Computed values

DFT (PBEsol) gives IrMo<sub>2</sub>VZr<sub>2</sub> [#63] a V/N of 17 A^3/atom. vdW-DF gives the point defect V<sub>Pt</sub>[0] (next to 8 Pt and 4 W) in NiPt<sub>6</sub>W [#123] (32-atom supercell, referenced to the pure elements) (remark: doubtful: it includes the strain energy of another functional's geometry) a formation energy of 0.3 eV.